Simulation summary

Calculations on a rhombohedral SiGe(11-20) slab [R-3m] (H-terminated 5.9 Å slab) with GGA-PBE yield a CBM depth below vacuum of 3.2 eV.
Calculations on an atomically thin sheet of Sb2Te3 with GGA-PBE yield a CBM depth below vacuum of 4.2 eV.
Calculations on an orthorhombic B3N2P(100) slab [Imm2] (8.3 Å slab) with rSCAN (remark: doubtful: it includes the strain energy of another functional's geometry) yield a surface energy γ of 0.9 J m-2.
With GGA-PBEsol, we obtain for an As substitutional on Si (AsSi) (next to 4 Pd, 2 Pt and 2 Si) in orthorhombic PtPdSi2 [Pmc21] (ε_biaxial = +2.4%, strain plane (010) in the ordered-cell basis, As doping level 12.5%) a N(E) within ~0.4 eV of E_F of 0.296 states/eV per atom.
Calculations on an orthorhombic CaAg(001) slab [Cmcm] (7.0 Å slab) with GGA-PBE yield a surface energy γ of 0.6 J m-2.
Calculations on a hexagonal Ag3In(11-20) slab [P-6m2] (4.6 Å slab) with GGA-PBE yield a surface energy γ of 0.6 J m-2.
Calculations on a sheet of MoW2S6 [Cm] (2 layers) with SCAN yield a harmonic average of the effective mass of holes over crystal directions of 1.176 m₀.
Calculations on the (010) surface of VO2 [Pnma] (7.6 Å film) with MACE-MPA-0 (machine-learned potential) yield a surface energy γ of 0.5 J m-2.
With GGA-PBEsol, we obtain for neutral interstitial Li (Li_i) in monoclinic Hf2ZrGeO8 [P2/m] (24-atom supercell, referenced to the pure elements) a formation energy E_f of -0.6 eV.
Calculations on monoclinic Y4Sc2InGaN8 [Cm] with WC (remark: doubtful: it includes the strain energy of another functional's geometry) yield an energy relative to the composition-weighted average of Y2ScInN4 and Y2ScGaN4 in their C2/m forms of 3.105 meV per atom.
With PW91, we obtain for tetragonal FeS [P4/nmm] (remark: doubtful: it includes the strain energy of another functional's geometry) a ΔE_f of -0.5 eV atom⁻¹. In experiments on FeS (phase not stated), the formation enthalpy is -22.8 kcal/mol (298 K).
With SevenNet-l3i5 (machine-learned potential), we obtain for a rhombohedral SiTiN2(11-20) slab [R-3m] (8.3 Å slab) a surface energy γ of 2.2 J m-2.
Calculations on rhombohedral ZnSiN2 [R3m] with GGA-PBE (remark: without LO-TO splitting) yield an ω_max(Γ) of 989 cm⁻¹.
Calculations on a neutral H interstitial in Ge2SSe [R3m] (28-atom cell, from the pure elements) with LAK (remark: doubtful: it includes the strain energy of another functional's geometry) yield a formation energy E_f of 1.6 eV.
Calculations on an atomically thin sheet of monoclinic InGaSe2 [Cm] (1 ML) with PBE+D3(BJ) yield a harmonic average of the effective mass of holes over crystal directions of 3.594 m₀.
With GGA-PBE, we obtain for ZrTaCN [P3m1] a ΔE_f of -1.1 eV atom⁻¹.